DFT results

[CCSD(T)//ωB97X-D3(BJ)] oxo-transfer reaction RhCl(CO) + N2O → RhOCl(CO) + N2 in the gas phase (remark: the same calculation in ωB97M-V missed its lab check on activation energies; its basis overbinds saddles with such heavy atoms, so the barrier is probably too low): H(TS) − H(separated reactants) at 298 K on the triplet (S = 1) surface = 85.4 kJ mol⁻¹